Calculated properties

Compound; Symmetry; System; Functional; Remark; Result
Sc2GaP; Cmcm; -1% biaxial strain in the (001) plane; r²SCAN; -; "longest Ga bond length in the first coordination shell 3.078 Å; lattice strain Δd/d0 of the (001) planes 0.721 %"
ZrAgIn2; P4/mmm; -; MACE-MPA-0 (machine-learned potential); -; "C44 59.54 GPa; Poisson's ratio (Voigt–Reuss–Hill average) 0.275; aggregate compressional wave velocity VP 4.222 km/s; polycrystalline transverse sound velocity 2.351 km/s; Debye temperature (elastic) 281.3 K"
Sc2ZrRu3Si3; Amm2; -; LAK; -; E_f -1.0 eV/atom
GaBP2; P-4m2, #115; -; PBEsol on HSE06 bands + SOC; -; "μn (directional avg., T = 300 K) 1309 cm²/(V s); c-axis component of the electron mobility tensor at 300 K 1949 cm²/(V s); directionally averaged hole mobility at 300 K 729.5 cm²/(V s); basal-plane hole mobility at 300 K 687.8 cm²/(V s)"
Sr2MgAl; P4mm; -; HISS; doubtful; DOS near EF (about ±0.2 eV) 0.588 states/eV per atom
W3Fe5; P4/mmm, #123; at p = 3 GPa; r²SCAN; -; volumetric strain -1.228 %
Sc2ZrMg; Pmmm, #47; -; r²SCAN; -; E_f 0.0 eV/atom
alpha-VIr; Cmmm; -1.5% uniaxial strain along [100], other dimensions held; HSE; without LO-TO splitting; maximum zone-center phonon frequency (no LO-TO splitting) 407 cm^-1
LaYV2O8; I-4m2, #119; -; revTPSS; doubtful: it includes the strain energy of another functional's geometry; mixing energy relative to LaVO4 and YVO4 in the I41/amd structure 15.20 meV atom⁻¹
MoSe3; P6_322, #182; -; PET-MAD-S 1.6 (machine-learned potential); without LO-TO splitting; maximum zone-center phonon frequency (no LO-TO splitting) 279 cm^-1
RbBe2F5; C2; +4.5% shear strain between [001] and [010]; r²SCAN; -; "mean nearest-neighbour (NN) spacing 1.676 Å; shortest Be–neighbor distance in the first coordination shell 1.487 Å; longest Be bond length in the first coordination shell 1.579 Å"
Ca2SnGeSe4; P2/m; -2.25% biaxial strain in the (001) plane, other dimensions held; GGA-PBEsol; doubtful; "relative permittivity εr (electronic contribution, averaged over directions) 10.73; directionally averaged long-wavelength refractive index 3.275"
RbSrCO3F; P-6m2, #187; biaxial ε∥ = +2%, (10-10) plane; r²SCAN; -; ε(0) 7
ZrGe; Cmcm, #63; biaxial ε∥ = +3%, (001) plane; HSE; -; "DOS near EF (about ±0.2 eV) 0.285 states/eV per atom; mean Fermi velocity ⟨vF⟩ 5.084 10⁵ m/s; strain energy Es 23.91 meV atom⁻¹; average in-plane stress (tensile positive) 6.466 GPa"
Y2AlGaO4S2; I4mm, #107; -; BEEF-vdW; -; average volume per atom 15 A^3/atom
YRu2Ga2B; P4/mmm; -; DFT-LDA; -; E_f -0.6 eV/atom
Mn2Ge; P6_3/mmc, #194; biaxial ε∥ = +1%, (0001) plane; HSE; doubtful; lowest optical-branch frequency at the BZ center (negative for an imaginary mode) 62.54 cm^-1
CuTl2PSe2; I-4m2, #119; -; PET-OMat-S (machine-learned potential); "metallic, and in good metals electrons carry most of the heat; the lattice part leaves out scattering by electrons, so may be too high"; "lowest optical-branch frequency at the BZ center (negative for an imaginary mode) 35.67 cm^-1; mean κ_lat (T = 300 K) 5.192 W/m-K; κph(300 K) perpendicular to the c axis 5.706 W/m-K; directionally averaged lattice thermal conductivity at 300 K without isotope scattering 5.214 W/m-K"
stannite Ag2CdSnSe4; -; -; vdW-DF2; -; average volume per atom 32 A^3/atom
Ga5P2Sb3; I-4m2, #119; -; PET-MAD-S 1.6 (machine-learned potential); -; average volume per atom 25 A^3/atom
La2TaNb3Rh4; C222, #21; -; SG4; -; average volume per atom 20 A^3/atom
TlCdInI3Br3; P1, #1; -; HSE; -; avg. distance from I to its 2 NNs 2.938 Å
NbMo2Se2Te4; P3m1, #156; at p = 4.5 GPa; r2SCAN+SOC; -; DOS near EF (about ±0.2 eV) 0.419 states/eV per atom
Cd2Zn2SSe3; P3m1; -; WC; -; theoretical minimum vertical band gap 0.693 eV